formula & case & method & remark & initial-state O 1s binding-energy shift (relative to its element's mean in the defect-free film) [eV] & initial-state O 1s binding-energy shift (relative to the same atom without the defect) [eV] \\
\hline
amorphous InGaZnO4 with a low mass density of 4.75 g cm⁻³ & O atom (of a hydroxyl; neighbours In at 2.18 Å (which has 5 O), In at 2.20 Å (6 O); H at 0.970 Å; 0.97 Å from the defect) at interstitial H (charge +1; as a hydroxyl; nearest metals In at 2.6 Å, In at 2.6 Å, Ga at 2.8 Å, Zn at 3.4 Å and In at 3.5 Å) & r2SCAN meta-GGA & not checked against measurements; a learned potential made the glass; without the cell's charged background, about 0.2 eV higher per unit of positive charge; with the core hole its sign may differ & 0.80 & 0.97 \\